Computed values

With DFT-PBEsol, we obtain for MnFeAl$_4$ (space group P4/mmm) an electronic DOS in a window of about ±0.4 eV centered on the Fermi energy of 0.519 states/eV per atom, a spin polarization ratio near the Fermi energy of -44.95 % and a largest local magnetic moment (spin contribution) of 1.082 μ_B.

With rVV10, we obtain for WVMo$_2$S$_8$ (space group P$\bar{6}$m2) (on the lattice of WHfMo2S8) an electronic DOS in a window of about ±0.4 eV centered on the Fermi energy of 0.149 states/eV per atom, a spin polarization ratio near the Fermi energy of -38.78 % and a largest local magnetic moment (spin contribution) of 0.817 μ_B.

With DFT-HSE06, we obtain for Cr2W (space group Fmmm) an electronic DOS in a window of about ±0.4 eV centered on the Fermi energy of 0.437 states/eV per atom and a highest zone-center phonon frequency of the computed cell of 400.5 cm^-1.

Calculations on In$_3$Ga$_3$N$_2$P$_2$As$_2$ (space group P1) with DFT-r2SCAN yield an electronic DOS in a window of about ±0.4 eV centered on the Fermi energy of 0.054 states/eV per atom, a highest zone-center phonon frequency of the computed cell of 548.1 cm^-1 and a Ga$_3$NPAs–In$_3$NPAs mixing energy (Cm endmembers as reference) of 63.66 meV atom⁻¹.

With WC, we obtain for BaPtSnGe$_2$ (space group Fmm2) (remark: doubtful: the average over energy may be far from the value at the Fermi level itself, and can even change the other way) an electronic DOS in a window of about ±0.4 eV centered on the Fermi energy of 0.354 states/eV per atom.

With DFT-r2SCAN, we obtain for Pt$_5$Ni (space group Amm2) an electronic DOS in a window of about ±0.4 eV centered on the Fermi energy of 1.205 states/eV per atom, a spin polarization ratio near the Fermi energy of -27.83 % and a largest local magnetic moment (spin contribution) of 1.156 μ_B.

Calculations on Ge$_2$Si$_3$C$_2$ (space group R3m) (at 2 GPa) with DFT-HSE06 yield an electronic DOS in a window of about ±0.4 eV centered on the Fermi energy of 0.102 states/eV per atom.

Calculations on Ta$_2$NbV$_3$AsP$_5$ (space group Cm) with AM05 yield an electronic DOS in a window of about ±0.4 eV centered on the Fermi energy of 0.357 states/eV per atom.